First-principles data

Within DFT (PBE), tetragonal tantalum(IV) oxide in I4/mcm, No. 140 (no spin) is found to have a formation energy of -2.15 eV per atom.
Within DFT (PBEsol), NiRh2Ir in I-4m2 is found to have a largest atomic moment of 0.26 μB, a magnetisation of 0.10 T and a size of the spin polarisation at Fermi level of 2 %.